Calculated properties

amorphous Al2O3 with a surface fluorine density of 7.2 nm⁻², surface Al atom (bonded to 4 O and F, and to N of the adsorbate; 1.7 Å below the adsorbate-free surface's top heavy atom) beside intact adsorbed aniline, adsorbed at an areal density of 0.90/nm² by r2SCAN ΔSCF on r2SCAN+rVV10 geometries (remark: its lab check passed, but had no case like this; one small patch, and a learned potential made the glass; the surface is metastable, as it has a lower form; a bond of the surface opens) => aluminum 2p3/2 core-electron binding energy shift (ΔCEBE) from the same level in the substrate 0.34 eV, initial-state part of BE(Al 2p3/2) − BE(substrate Al 2p3/2) 0.30 eV, final-state (screening) contribution to the Al 2p3/2 binding energy shift from the substrate line 0.04 eV
clean NiAl(110), surface Al atom (bonded to 6 Ni and 4 Al, and to Mg of the adsorbate; 0.1 Å below the adsorbate-free surface's top heavy atom) beside intact adsorbed MgCp2, adsorbed at an areal density of 1.08/nm² by r2SCAN ΔSCF on r2SCAN+rVV10 geometries (remark: its lab check passed, but had no case like this; partly dissociated, with a bond stretched by over 18%) => aluminum 2p3/2 core-electron binding energy shift (ΔCEBE) from the same level in the substrate -0.15 eV, initial-state part of BE(Al 2p3/2) − BE(substrate Al 2p3/2) 0.07 eV, final-state (screening) contribution to the Al 2p3/2 binding energy shift from the substrate line -0.22 eV
clean RuAl(110), surface Al atom (bonded to 6 Ru and 3 Al, and to Cl of the adsorbate; level with the adsorbate-free surface's top heavy atom; one of 3 alike) beside reacted SiMeCl3 (split into CH3Si (on Al and Ru) and 3 × Cl (on Al and Ru)), adsorbed at an areal density of 1.00/nm² by PBEsol ΔSCF on r2SCAN+rVV10 geometries (remark: its lab check passed, but had no case like this; other products may be lower) => aluminum 2p3/2 core-electron binding energy shift (ΔCEBE) from the same level in the substrate 0.61 eV
bare AlN(10-10), surface Al atom (bonded to 4 N, and to Al of the adsorbate; 1.0 Å below the adsorbate-free surface's top heavy atom) beside reacted AlMe2Cl (split into CH3AlCl (on Al and N) and CH3 (on Al)), coverage 1.08 per nm² by HSE06 ΔSCF on r2SCAN+rVV10 geometries (remark: its lab check passed, but had no case like this; other products may be lower) => aluminum 2p3/2 core-electron binding energy shift (ΔCEBE) from the same level in the substrate 0.18 eV